DFT results

When the (100) facet of RbCuO2 (C2/c) (15.9 Å thick film) is calculated with N12, the CBM depth below vacuum is 4.30 eV.

We ran DFT (r2SCAN) on SnGe7 (C2/m) and found that its a-axis lattice constant is 14.19 Å, its length of lattice vector b is 8.199 Å and its cell parameter along the c axis is 7.087 Å.

We ran PBEsol+DMFT on Fe7Co2 (P-3m1) and found that its maximum long-time d-shell magnetic moment in the paramagnetic phase is 2.011 Bohr magnetons and its maximum instantaneous local moment of a d shell is 2.453 Bohr magnetons.

When the neutral V_B defect in NaSr3Be3B3O9F4 (R3m) (calculated in a cell of 46 atoms) is calculated with DFT (PBEsol), the largest local magnetic moment (spin contribution) is 0.797 Bohr magnetons.

We ran hybrid DFT (HSE06) on the neutral V_S defect (site 6 of 9) in TaW4S9Te (R3m) (45 atoms per supercell, pure elements as reference) (remark: doubtful: it includes the strain energy of another functional's geometry) and found that its ΔEf is 2.61 eV.

When TiWO4 (Pnc2) is calculated with DFT (PBEsol), the DOS within ~0.4 eV of EF is 0.642 states/eV per atom and the WO2–TiO2 mixing energy (Pbcn endmembers as reference) is 90.80 meV atom⁻¹.

When La3Co3Ni3As5P (P1) (middle impurity pair) is calculated with DFT (r2SCAN), the shortest P···P pair distance d_min is 3.948 Å.

We ran PET-OMat-S (machine-learned potential) on Fe6SiGe2 (P-62m) and found that its mean atomic volume is 12.3 Å³/atom.

We ran optB86b-vdW on a (100) film of Zn2In3 (about 11 Å thick) and found that its work function Φ is 4.25 eV.

When the neutral V_As defect in AsOF (P21) (36 atoms per supercell, pure elements as reference) is calculated with DFT (LDA), the ΔEf is 5.00 eV.

When the (001) facet of Ba4In2O (I41/amd) (15.2 Å thick film) is calculated with DFT (PBEsol), the work function Φ is 2.58 eV.

When CrMo3C2N2 (P3m1) is calculated with TASK, the DOS within ~0.4 eV of EF is 0.349 states/eV per atom.